DFT results

hexagonal Ta2GaC (space group P63/mmc), at 15 GPa
functional: hybrid DFT (HSE06)
computed band gap: 0.0 eV

tetragonal TaV6 (space group I4/mmm)
functional: DFT-LDA
computed band gap: 0.0 eV

tetragonal ErAgTe2 (space group P-421m), at 4 GPa
functional: mBEEF
computed band gap: 0.0 eV

WMo2Te6 (space group C2/m)
functional: HISS
computed band gap: 0.0 eV

trigonal Sn7Pb7Si2 (space group P3m1)
functional: hybrid DFT (HSE06)
computed band gap: 0.0 eV

PtInSi (space group P4/nmm), +1.5% uniaxial strain along [110]
functional: rSCAN
computed band gap: 0.0 eV

Na2UF8 (space group I4/mmm)
functional: PBEsol+U+SOC
computed band gap: 2.9 eV

tetragonal Al3B2P5 (space group I-4m2)
functional: SCAN
computed band gap: 0.9 eV

Ru2B3 (space group P63/mmc), +2% biaxial strain in the (11-20) plane, other dimensions held
functional: OFR2
computed band gap: 0.0 eV

tetragonal Y3MnO (space group P4/mbm)
functional: hybrid DFT (HSE06)
computed band gap: 0.0 eV

monoclinic C2H6Se6 (space group P21/c), at 4 GPa
functional: HSE06+D3(BJ)
computed band gap: 0.0 eV

triclinic CuAg3C4N4S4 (space group P1)
functional: DFT (PBEsol)
computed band gap: 2.1 eV

tetragonal UNi2P2 (space group I4/mmm)
functional: HISS
computed band gap: 0.0 eV

MgCdZn2S4 (space group R3m), +0.75% biaxial strain in the (0001) plane
functional: LAK
computed band gap: 2.6 eV

tetragonal V4WIr5 (space group P4/mmm)
functional: TM
computed band gap: 0.0 eV

rhombohedral SrLa2SnO6 (space group R3), (0001) plane strained biaxially by -1%
functional: hybrid DFT (HSE06)
computed band gap: 5.2 eV